crystal & functional & remark & threshold shift [V] & added thickness [Å] & energy per cation from its crystalline oxide [eV] \\
\hline
SiO$_2$(amorphous)/HfO$_2$(largely crystalline) with a layer of 75% Pr–25% P mixed oxide & DFT (r2SCAN) & a learned potential made the glass & -0.484 & 3.004 & -0.746 \\